{"formula": "Mg2Ag6Sb", "sg": "P4_2/mnm", "xc": "r2SCAN", "volume [Å³ per atom]": 18}
{"formula": "AcRh6Sn4", "sg": "P-6m2", "xc": "r2SCAN", "bulk modulus [GPa]": 153}
{"formula": "TaNiAl", "sg": "Amm2", "case": "(1 1 1) face", "xc": "r2SCAN", "surface energy [J/m²]": 2.5}
{"formula": "Li5MoBr8", "sg": "Cmmm", "xc": "Boltzmann equation in r2SCAN+U", "mean width of the phonons, as a share of their frequency, at 300 K by the Boltzmann equation in r2SCAN+U [%]": 16.27}